Computed values

ordered CaCd0.5Zn0.5O2 (space group Cm) by MACE-MPA-0 (machine-learned potential) (remark: without LO-TO splitting) => highest-frequency Γ mode without LO–TO splitting 495 cm-1
ordered Sn0.5Si0.5O2 (space group F-43m) by DFT-PBEsol (remark: without LO-TO splitting) => highest-frequency Γ mode without LO–TO splitting 1084 cm-1
titanium nitride, uniaxial strain ∥ [001]: -0.5% by PET-OMat-S (machine-learned potential) (remark: without LO-TO splitting) => highest-frequency Γ mode without LO–TO splitting 499 cm-1
AlB2P2Sb (space group P3m1), at 5 gigapascals by PET-OMat-S+D3(BJ) (machine-learned potential) (remark: without LO-TO splitting) => highest-frequency Γ mode without LO–TO splitting 763 cm-1
ordered W0.5Mo0.5 (space group Cmmm) by PET-OMat-S (machine-learned potential) (remark: without LO-TO splitting) => highest-frequency Γ mode without LO–TO splitting 240 cm-1
HgLiP (space group F-43m), +3% equibiaxial strain in (111), other strain components zero by DFT-PBE (remark: without LO-TO splitting) => highest-frequency Γ mode without LO–TO splitting 226 cm-1
γ′-Ni3Ti by EAM (force field) (remark: without LO-TO splitting) => highest-frequency Γ mode without LO–TO splitting 339 cm-1
GaAlSbBi (space group P3m1) by PW91 (remark: without LO-TO splitting) => highest-frequency Γ mode without LO–TO splitting 302 cm-1